First-principles data

LDA run on LiTl2GaF6 (P-3m1), (11-20) surface, 5.9 Å film finished: computed minimum direct energy gap = 4.816 eV